| Formula | Symmetry | Theory | Result |
|---|---|---|---|
| LiY(CO₃)₂ | #15 | r2SCAN meta-GGA | volume 10 Å³ per atom |
| TiTa | #11 | r2SCAN meta-GGA | nearest neighbours (Ti–Ti) 2.68 Å; nearest neighbours (Ti–Ta) 2.73 Å |
| Mg₃₀CoVO₃₂ | #123 | r²SCAN+U | formation energy -3.0 eV per atom |
| Fe₂OF₃ | #38 | r²SCAN+U | hole mass (along a) 2.6 m_e |
| CoAl2 | I4/mmm | r2SCAN meta-GGA | reflectance (450 nm) 52 %; reflectance (550 nm) 53 %; reflectance (633 nm) 50 %; reflectance (650 nm) 49 % |
| Na₂FeInO₄ | #10 | r²SCAN+U | mean Bader charge (Na) 0.86 e; mean Bader charge (Fe) 1.88 e; mean Bader charge (In) 1.88 e; mean Bader charge (O) -1.37 e |
| BaMg₂Sn₂ | #139 | r2SCAN meta-GGA | states at Fermi level with spin-orbit coupling 0.21 per eV per atom |
| Ac₃NCl₆ | #2 | r²SCAN+rVV10 | nearest neighbours (Ac–N) 2.42 Å; nearest neighbours (Ac–Cl) 2.90 Å |